Calculated properties

Formula & System & Theory & Remark & Result \\
\hline
an isolated pair of neutral Be and S atoms & lowest electronic state found, head-on collision, by centre-of-mass energy & scalar-relativistic r2SCAN & not checked against measurements & distance of closest approach (at 1000 eV) 0.2571 Å; distance of closest approach (at 3000 eV) 0.1374 Å \\
an isolated pair of neutral Fe and Sb atoms & lowest electronic state found, head-on collision, by centre-of-mass energy & scalar-relativistic Hartree-Fock & not checked against measurements & distance of closest approach (at 3000 eV) 0.4425 Å \\
isolated neutral Na–W diatomic system & b = 0 trajectory on the lowest electronic state found, as a function of relative translational energy & scalar-relativistic CCSD(T) & not checked against measurements; lacks spin-orbit coupling, which matters here; less sure, as one determinant describes the pair poorly & distance of closest approach (at 1 eV) 2.054 Å; distance of closest approach (at 3 eV) 1.863 Å; distance of closest approach (at 10 eV) 1.567 Å \\
isolated neutral C–Zn diatomic system & b = 0 trajectory on the lowest electronic state found, as a function of relative translational energy & scalar-relativistic CCSD(T) & not checked against measurements & distance of closest approach (at 1 eV) 1.533 Å; distance of closest approach (at 3 eV) 1.413 Å; distance of closest approach (at 10 eV) 1.212 Å; distance of closest approach (at 30 eV) 0.984 Å; distance of closest approach (at 100 eV) 0.726 Å; distance of closest approach (at 300 eV) 0.535 Å \\
isolated neutral K–Re diatomic system & b = 0 trajectory on the lowest electronic state found, as a function of relative translational energy & scalar-relativistic CCSD(T) & not checked against measurements; lacks spin-orbit coupling, which matters here; less sure, as one determinant describes the pair poorly & distance of closest approach (at 1 eV) 2.449 Å \\
an isolated pair of neutral Ru and Cs atoms & lowest electronic state found, head-on collision, by centre-of-mass energy & scalar-relativistic MP2 & not checked against measurements & distance of closest approach (at 1000 eV) 0.718 Å; distance of closest approach (at 3000 eV) 0.519 Å \\
isolated neutral Ne–Ru diatomic system & b = 0 trajectory on the lowest electronic state found, as a function of relative translational energy & scalar-relativistic Hartree-Fock & not checked against measurements & distance of closest approach (at 1000 eV) 0.4793 Å; distance of closest approach (at 3000 eV) 0.3135 Å \\
an isolated pair of neutral Pt and Bi atoms & lowest electronic state found, head-on collision, by centre-of-mass energy & scalar-relativistic ωB97M-V & not checked against measurements & distance of closest approach (at 300 eV) 1.064 Å; distance of closest approach (at 1000 eV) 0.807 Å; distance of closest approach (at 3000 eV) 0.605 Å \\
isolated neutral Ca–Hg diatomic system & b = 0 trajectory on the lowest electronic state found, as a function of relative translational energy & scalar-relativistic r2SCAN & not checked against measurements & distance of closest approach (at 1 eV) 2.478 Å; distance of closest approach (at 3 eV) 2.135 Å; distance of closest approach (at 10 eV) 1.766 Å; distance of closest approach (at 30 eV) 1.443 Å; distance of closest approach (at 100 eV) 1.128 Å; distance of closest approach (at 300 eV) 0.874 Å \\
isolated neutral Li–Kr diatomic system & b = 0 trajectory on the lowest electronic state found, as a function of relative translational energy & scalar-relativistic CCSD(T) & not checked against measurements & distance of closest approach (at 1000 eV) 0.2913 Å; distance of closest approach (at 3000 eV) 0.1701 Å \\
an isolated pair of neutral Sr and Y atoms & lowest electronic state found, head-on collision, by centre-of-mass energy & scalar-relativistic Hartree-Fock & not checked against measurements & distance of closest approach (at 1000 eV) 0.641 Å; distance of closest approach (at 3000 eV) 0.4597 Å \\
isolated neutral Ge–Br diatomic system & b = 0 trajectory on the lowest electronic state found, as a function of relative translational energy & scalar-relativistic Hartree-Fock & not checked against measurements & distance of closest approach (at 1000 eV) 0.603 Å; distance of closest approach (at 3000 eV) 0.4193 Å \\
isolated neutral Mo–Bi diatomic system & b = 0 trajectory on the lowest electronic state found, as a function of relative translational energy & scalar-relativistic ωB97M-V & not checked against measurements & distance of closest approach (at 300 eV) 1.003 Å; distance of closest approach (at 1000 eV) 0.749 Å; distance of closest approach (at 3000 eV) 0.547 Å \\
isolated neutral F–Ru diatomic system & b = 0 trajectory on the lowest electronic state found, as a function of relative translational energy & scalar-relativistic Hartree-Fock & not checked against measurements & distance of closest approach (at 1000 eV) 0.4618 Å; distance of closest approach (at 3000 eV) 0.3016 Å \\
an isolated pair of neutral O and Pd atoms & lowest electronic state found, head-on collision, by centre-of-mass energy & scalar-relativistic r2SCAN & not checked against measurements & distance of closest approach (at 1 eV) 1.407 Å; distance of closest approach (at 3 eV) 1.350 Å; distance of closest approach (at 10 eV) 1.229 Å; distance of closest approach (at 30 eV) 1.062 Å; distance of closest approach (at 100 eV) 0.841 Å; distance of closest approach (at 300 eV) 0.647 Å \\
an isolated pair of neutral Cs and Ir atoms & lowest electronic state found, head-on collision, by centre-of-mass energy & scalar-relativistic Hartree-Fock & not checked against measurements; lacks spin-orbit coupling, which matters here & distance of closest approach (at 3 eV) 2.118 Å; distance of closest approach (at 10 eV) 1.812 Å; distance of closest approach (at 30 eV) 1.556 Å; distance of closest approach (at 100 eV) 1.278 Å \\